compound, space group, theory, result
HfNi5B2, Immm, DFT (r2SCAN), V_zz(Hf) -9.72 ×10²¹ V/m²; hafnium electric field gradient (EFG) asymmetry parameter 0.29; abs(C_Q) for Hf 792 MHz; highest ν_NQR(Hf) 168 MHz; V_zz(B) 0.54 ×10²¹ V/m²; boron electric field gradient (EFG) asymmetry parameter 0.37
BaCu2Sn, R-3m, DFT (r2SCAN), V_zz(Ba) -10.0 ×10²¹ V/m²; barium electric field gradient (EFG) asymmetry parameter 0.00; abs(C_Q) for Ba 57.2 MHz; highest ν_NQR(Ba) 28.6 MHz; V_zz(Cu) 6.23 ×10²¹ V/m²; copper electric field gradient (EFG) asymmetry parameter 0.00
C8H24AsGaSi2, P-1, r2SCAN+rVV10, V_zz(Ga) -17.5 ×10²¹ V/m²; gallium electric field gradient (EFG) asymmetry parameter 0.74; abs(C_Q) for Ga 72.4 MHz; highest ν_NQR(Ga) 39.3 MHz; V_zz(As) -6.80 ×10²¹ V/m²; arsenic electric field gradient (EFG) asymmetry parameter 0.72
CoPdSb, P4/nmm, DFT (r2SCAN), V_zz(Co) -1.42 ×10²¹ V/m²; cobalt electric field gradient (EFG) asymmetry parameter 0.00; abs(C_Q) for Co 14.4 MHz; highest ν_NQR(Co) 3.09 MHz; V_zz(Pd) -4.33 ×10²¹ V/m²; palladium electric field gradient (EFG) asymmetry parameter 0.00